DFT results

- Al1 As2 K2 Na1 [Ibam]: PBEsol, with HSE06's band energies acoustic phonon contribution to electron resistivity (to the nearest 5%) 0.00 %, electron transport relaxation time τe 30 fs, electron mobility μe along the most favorable axis, from full electron–phonon matrix elements 300 cm²/(V s), absolute value of the Seebeck coefficient S at n = 10¹⁸ cm⁻³ (n-type, same model) 260 μV K⁻¹, conduction-band density-of-states mass from the HSE06 band structure 0.18 m0, electron weighted mobility μw (mobility × DOS mass^(3/2)) 21 cm²/(V s)
- Ru1 Zr3 [P4/mmm]: r²SCAN r2SCAN pairing gap variation over the Fermi surface, with spin-orbit correction if any 58 %, r2SCAN London penetration depth λL in the clean limit, including any SOC correction 52 nm, r2SCAN superconducting coherence length in the clean limit, including any spin-orbit correction 150 nm, λep⟨(ħω)²⟩ in r²SCAN, including any correction for spin–orbit coupling 184 meV², Allen–Dynes logarithmic average frequency 16.4 meV
- antiperovskite Ca3BiN [Pm-3m]: phonons at Γ and the response to a field (r²SCAN) AMSET input static dielectric constant ε0 24.1, effective POP energy 35 meV
- Zn2SiTe4 [I-4]: r²SCAN+rVV10 with the gap of HSE06, with independent particles largest principal static electronic refractive index n(0) 2.97, effective single-oscillator energy 4.4 eV
- Cd6 In1 [P4/mmm]: r²SCAN magnetic moment 0.0 μB/atom
- Hf3 N4 Sr1 [R-3m]: r²SCAN variation of reflectance R with polarisation at 633 nm 3 points, ⟨ε2^inter⟩ (λ = 800–2500 nm) 13.6, mean absorption cross section per unit volume of a small sphere in water at wavelengths from 700 to 1350 nm 5.3 μm² per μm³, mean absorption cross section per unit volume of a small sphere in water at wavelengths from 400 to 700 nm 39.8 μm² per μm³
- Zr4SiN2 [Cmcm]: r²SCAN volume 15 Å^3/atom
- Hf2 N4 Zr1 [Pnma]: r²SCAN+rVV10 E_f -1.9 eV per atom
- Al5 Fe1 Mn4 [C2/m]: r²SCAN magnetic moment 0.0 μB/atom
- Ge2 Te3 [P-31m]: Boltzmann equation in r²SCAN+rVV10 (remark: without scattering by electrons) κ_lat anisotropy (most conductive over least conductive direction) at T = 300 K in r2SCAN with a dispersion correction 2.52, worst-direction phonon thermal conductivity kph at 300 K (Boltzmann transport, r2SCAN) 0.95 W m-1 K-1
- Ga2 Ge1 Te1 [I-42d]: r²SCAN, from the elastic constants compressional wave speed in the polycrystal 4.29 km s⁻¹, shear-wave speed in the polycrystal 2.51 km s⁻¹, Debye temperature θD calculated from elastic constants 276 K
- ZnBeSe2 [P-4m2], temperature: 300: HSE phonon thermal conductivity in the direction of highest conductivity at 300 K from HSE06 Boltzmann transport calculations 24.97 W m-1 K-1, Tr(κL)/3 of the isotope-pure crystal at 300 K from the phonon Boltzmann equation with HSE06 25.28 W m-1 K-1, relative weight of the four-phonon channel in the scattering of phonons that carry heat, from HSE06-based Boltzmann transport at 300 K 8.4 %, phonon mean free path at 50% cumulative lattice thermal conductivity at 300 K (BTE, HSE06) 116.5 nm, κ_lat (a axis, 300 K, HSE06 BTE) 24.97 W m-1 K-1, b-axis lattice thermal conductivity at 300 K (HSE06, phonon BTE) 24.97 W m-1 K-1
- As12 Ce1 Ru4 [Im-3]: r²SCAN max. atomic moment 0.82 Bohr magnetons, magnetic polarization J 0.00 T, magnitude of the spin polarization at the Fermi level 0.00 %, energy of the lowest non-ferromagnetic order relative to the ferromagnetic state -27 meV per magnetic atom
- Sb1 Y5 Zn2 [I4/mcm]: r²SCAN ρ_calc 5.52 g/cm3, decomposition energy (negative if stable) -9 meV per atom, cohesion energy 3.84 eV per atom, Fermi-level density of states 0.62 per eV per atom
- Ag2 Hg1 S2 Se2 Sn1 [C2]: HSE valence band complexity factor Nv*K* from HSE06 0.9, hole mass mh along the lowest-mass direction with the HSE06 hybrid functional 0.80 m0, HSE06-calculated hole mass mh along the highest-mass direction 0.93 m0, minimum vertical separation between the two highest valence bands near the VBM (HSE06) 0.05 eV, assured hole Fermi surface complexity factor (HSE06) 0.9, assured hole DOS mass mdh calculated with the HSE06 hybrid functional 0.81 m0
- Er5 Hg1 Tl3(21-32) surface [P6_3/mcm]: r²SCAN surface energy σ 1.2 J/m²
- Na2Ca2TeO6 [C2/m]: r²SCAN magnetic moment 0.0 μB/atom
- Pa2Co2Al [P4/mbm]: r²SCAN calculated E_gap 0.0 eV
- H5 Mn8 [P-4m2], gap: HSE06, wavelength: 365, period: 100, width: 30, height: 300: r²SCAN, with independent particles film RI at 365 nm 2.02, imaginary refractive index k of the film at 365 nm 2.30
- Hf1 Rh2 [Cmmm]: r²SCAN bulk modulus 216 GPa
- Bi1 In3 S6 [Pnma]: HSE calculated lowest direct bandgap 1.90 eV, bandgap calculated with spin–orbit coupling (SOC) 1.30 eV
- SrGeTeO6 [P312], gap: HSE06: PBEsol with the gap of HSE06, with independent particles largest principal static electronic refractive index n(0) 1.86, effective single-oscillator energy 10.6 eV
- cubic sodium selenoantimonate [I-43m]: HSEsol static relative permittivity 13
- In [I4/mmm], (001) surface: r²SCAN surface energy σ 0.3 J/m² [observed: In (I4/mmm): mean surface energy = 0.63 J/m² (generally measured just below melting point)]